Computed values

r2SCAN-D4/SMD//B3LYP-D4 predicts that the aqueous oxidation of the Si-Si bond of SiH-Si across the dimer of a nine-atom cage cut from Si(100) and capped with H (a cluster model of silicon) by HO2⁻ (3 further explicit waters, etchant at 1 mol/L, an alternative to the lowest path found, multistep oxidation) (remark: this method missed its lab check) has a ΔG‡(25 °C, largest rise from reactants or any earlier minimum) of 29.6 kJ/mol.
harmonic transition-state theory on RPBE//rev-vdW-DF2 predicts that the reaction Ru(cyclo[CCHCHCHCH])(Cp)* → Ru(Cp)* + cyclo[CCHCHCHCH]* on Ru(10-15) has a log10 k_fwd (s⁻¹) at 200 °C of 7.0, a log10 k_fwd (s⁻¹) at 300 °C of 8.0, a log10 k_fwd (s⁻¹) at 400 °C of 8.7 and a log10 of the reverse rate constant in s⁻¹ at 300 °C, per site at unit coverages of 1.3.
PBEsol + Boltzmann transport with a constant mean free path gives AuCu3-type Sn3Y in Pm-3m (r2SCAN structure) (remark: the same calculation in r2SCAN missed its lab check; the mean Hall coefficient's sign depends on the scattering that is assumed) an ordinary R_H at 295 K (low-field limit, negative if electron-like) of 0.203 ×10⁻¹⁰ m³/C.
rev-vdW-DF2 predicts that the band of the antisymmetric Si-C stretch of CH3 bonded to Si (mixed with the rock of CH3 bonded to Si; skeletal bend at Si bonded to two C, N and O; one mode per cell) at the reacting site after the step O-H* + SiMe3(NMe2) → O-SiMe2(NMe2)* + CH4 on a-SiO2 (4.1 OH/nm²) (1.5 nm² cell) (remark: such values missed their lab check in r2SCAN+rVV10; one small patch, and a learned potential made the glass; the product may have lower forms) has a harmonic wavenumber of 792 cm^-1.
ωB97M-V//ωB97X-D3(BJ) gives the gas-phase dissociation Hf(NH2)3(NMe2) → Hf(NH2)3 + NMe2 (remark: not checked against measurements) a bond strength (BDE, 0 K) of 4.07 eV.
PBE0-D3(BJ) on r2SCAN+rVV10 geometries gives the reaction Ta-O + H2 → Ta-H + H-O of one molecule with one Ta-O bond in Ta2O5 (amorphous) (at one 2.02 Å bond picked as typical, with the attacked Ta bonded to 6 O, and the leaving O to 2 Ta at an angle of 167° to the bond) (remark: the same calculation in r2SCAN+rVV10 missed its lab check on reaction energies; a learned potential made the glass; other bonds change too; the search is unsure in glasses with a metal; reducing the cations instead may be far more favourable; the attacked bond doesn't fully break) an E(product) − E(empty glass) − E(free molecule) of 1.23 eV.
r2SCAN+rVV10 gives the reaction SiCl4(g) → SiCl3* + Cl* (dissociative adsorption) at the two atoms of one dimer (bare Si and bare Si) on 2×1-reconstructed Si(001), otherwise H-terminated (2.36 nm² cell) a ZPE shift of the forward reaction barrier, from the adsorbed state of 0.00 eV, a ΔZPE of the transition state relative to the separated reactants of 0.00 eV, a zero-point vibrational energy (ZPVE) correction to the adsorption energy of the reactant before it reacts of 0.01 eV and a ΔZPE of reaction (separated reactants → product) of 0.03 eV.
transition-state theory on r2SCAN+rVV10 gives the reaction MoCl5 → MoCl4* + Cl* at a full inhibitor layer of acetic acid (bound by AcOH + OH* → C2H3O2* + H2O; 5.7 per nm²), less one molecule per cell, on wurtzite CoO(0001) with 5.7 bridging OH per nm² (a model of native cobalt oxide) (1.40 nm² cell, gas at 10 Pa) (remark: not checked against measurements; from a constrained structure, not a true saddle; in the adsorbed product the ligand only bridges to the surface; its electronic state is in doubt; other bonds change too; the rate leaves out the wait in a deeper state, so may be far too fast; the top may be a constrained point on the way into the layer; with estimated vibrations) a log10 of the back-reaction rate constant in s⁻¹ at 400 °C of -2.2.
r2SCAN on PBEsol geometries gives randomly placed Cl atoms on C sites in TiC in Fm-3m (12.0 per 100 lattice sites, or 24% of the C sites) an approximate relative contribution of titanium to the PDOS at E_F of 93 %, an approximate relative contribution of carbon to the PDOS at E_F of 6 % and an approximate relative contribution of chlorine to the PDOS at E_F of 2 %.
DD-PBE0 predicts that O interstitial in amorphous Ga-Zn-O (Ga:Zn = 5:1) (at a site where it rests at charge 0 as a peroxide ion, with O bonded to Ga at 1.89 Å, and O bonded to Ga at 1.93 Å, Ga at 1.96 Å) (remark: a learned potential made the glass; not checked against measurements, and a related check on crystals missed; a single hole may be bound too weakly; one site in one model) has an effective correlation energy U_eff of -1.16 eV.
HSE06//r2SCAN+rVV10 predicts that amorphous HfO2 with 6.7 OH per nm², after replacing 1.7 OH per nm² by Cl (1.20 nm² cell) (remark: a rebuilt layer, which a real surface needn't reach; one patch of a glass that a learned potential made) has a ΔV_vac relative to the unmodified surface, referenced to the bulk-like potential in the slab interior of 0.58 eV.
RPBE gives Cl-segregated Mo(001)/TiN(001) coincidence interface (one solute atom per 0.79 nm², matched at 8:9 surface cells, rotated by 45°, TiN strained by -0.7% and -0.7%) (remark: the same calculation in r2SCAN missed its lab check; an idealized interface, with no sites tried inside the TiN) a free-surface minus interface segregation energy per solute atom (Rice-Wang, negative = embrittling), with the solute on the Mo fracture surface of -3.54 eV.